First-principles data

Q: What does r2SCAN meta-GGA give for Be2 Se3 Zn1 in Cc?
A: The wavenumber of the lowest-lying optical phonon at the Brillouin zone centre (negative if imaginary) is 78.17 1/cm, the average electronic part of the relative permittivity is 5.859 and the polarization-averaged long-wavelength refractive index is 2.421.

Task: estimate the r2SCAN meta-GGA result for stannite Ag2CdSnS4.
Answer: volumetric mass density 4.857 g/cm3, avg. NN distance r_NN 2.471 Å, lattice constant a 5.738 Å, c-axis length 11.95 Å and mean bond length between the Cd site and its 4 nearest neighbours 2.561 Å
Experiment gives Ag2CdSnS4 (orthorhombic, Cmc21) a density of 4.9521 g/cm³ (X-ray density).